Computed values

compound  space group  system  method  result  experimental value
orthorhombic Sr₅GeSb₂  Pnma  -  G0W0 from r²SCAN (with r²SCAN's spin-orbit coupling added)  smallest direct bandgap in single-shot GW (G₀W₀) with spin–orbit effects 0.98 eV; calculated difference between the direct and fundamental band gaps (G0W0+SOC) 0.00 eV  -
hexagonal Hf₃SiC₂  P6₃/mmc  (10-11)-oriented surface  DFT (r2SCAN)  surface energy γ 2.30 J/m²  -
monoclinic AgMoBaP₃  P2₁/m  -  DFT (r2SCAN)  D_calc 4.85 g cm⁻³; energy relative to the most stable decomposition products 336 meV atom⁻¹; E_coh per atom 3.85 eV/atom  -
tetragonal In₃Mn₂Ti₅  P4/mmm  -  DFT (r2SCAN)  shear modulus μ 48 GPa; tensile modulus 124 GPa  -
cubic BiHgLi  F-43m  -  r²SCAN+rVV10  D_calc 8.63 g cm⁻³; energy relative to the most stable decomposition products 78 meV atom⁻¹; E_coh per atom 1.84 eV/atom; N(E_F) 0.10 per eV per atom  -
orthorhombic Fe₂YCaGe₂Si₂  Amm2  -  DFT (r2SCAN)  max. atomic moment 1.98 μ_B; μ_0M 0.00 T; abs((N_↑ − N_↓)/(N_↑ + N_↓)) at E_F 0.00 %  -
PdHf2O6  P-31c  -  DFT (r2SCAN)  net magnetic moment μ 0.00 μB/atom  -
monoclinic CoSi₂Bi  P2₁/c  -  r²SCAN+rVV10  net magnetic moment μ 0.00 μB/atom  -
Th2OsAl3  P63/mmc  -  DFT (r2SCAN)  shear modulus μ 47 GPa; tensile modulus 124 GPa  -
zinc-blende InSb  F-43m  -  r²SCAN+rVV10  enthalpy of formation -0.20 eV/atom  formation enthalpy = -30.5 kJ/mol (cubic, 298 K)
La2VO5  P21/c  -  r²SCAN+U  calculated band gap E_g 1.18 eV  -
monoclinic Mn₃Sc₂Si  C2  double counting: fixed, kelvin: 600  r²SCAN+DMFT at 600 K with a fixed double counting, paramagnetic  DMFT bandgap E_g in the PM phase 0.0 eV; largest DMFT instantaneous on-site magnetic moment (z component) 2.43 μ_B  -